Simulation summary

[Boltzmann equation in the hybrid HSE06] MgMnTe2 [No. 115], temperature: 300: mean width of the phonons, as a share of their frequency, at 300 K by the Boltzmann equation in HSE06 = 0.99 %, share of the lattice thermal conductivity that is tunnelling between modes at 300 K by the Boltzmann equation in HSE06 = 0.42 %
[Boltzmann equation in the hybrid HSE06] AgV2O6 [P-1], temperature: 300: mean width of the phonons, as a share of their frequency, at 300 K by the Boltzmann equation in HSE06 = 2.82 %, share of the lattice thermal conductivity that is tunnelling between modes at 300 K by the Boltzmann equation in HSE06 = 8.46 %